the reaction HCl* → Cl* + H* on Co/Si-terminated CoSi(100) precovered with 8.5 Cl per nm², 1.17 nm² cell / r2SCAN+rVV10//rev-vdW-DF2 (remark: the same calculation in rev-vdW-DF2 missed its lab check on clean surfaces' barriers; the surface itself rearranges; the slab's lower magnetic state isn't used; it binds differently on the clean surface) / coverage-induced shift of the transition-state energy from its clean-surface value, both relative to the gas phase: 1.02 eV
reaction AlH3(N(CH3)3)* → AlH3* + N(CH3)3* on Al/Ni-terminated NiAl(110) precovered with 1.8 (Cp) per nm², supercell area of 1.64 nm² / RPBE//rev-vdW-DF2 (remark: only an estimate, as no saddle converged; the clean surface's cell may differ in width; the clean surface's value is doubtful) / coverage-induced shift of the transition-state energy from its clean-surface value, both relative to the gas phase: -0.02 eV
reaction Ir(EtCp)(cod)* → Ir(cyclo[CCH2CH2CHCHCH2CH2CH])(EtCp)* + H* on Ir(111) precovered with 3.7 NH per nm², 1.61 nm² cell, cod: 1,5-cyclooctadiene / r2SCAN+rVV10//rev-vdW-DF2 (remark: the same calculation in rev-vdW-DF2 missed its lab check on clean surfaces' barriers; the search may have missed a lower arrangement of the layer; it binds differently on the clean surface) / coverage-induced shift of the transition-state energy from its clean-surface value, both relative to the gas phase: 0.38 eV
the reaction Al(C2H5)3* → Al(C2H5)2* + C2H5* on Al-terminated θ-CuAl2(001) precovered with 1.1 dmap per nm², 1.83 nm² cell, dmap: 1-dimethylamino-2-propoxide / r2SCAN+rVV10//rev-vdW-DF2 (remark: the same calculation in rev-vdW-DF2 missed its lab check on clean surfaces' barriers; the saddle has no imaginary mode on a rigid slab; the saddle is mainly another motion than the bond's breaking; the clean surface's cell may differ in width) / coverage-induced shift of the transition-state energy from its clean-surface value, both relative to the gas phase: 0.15 eV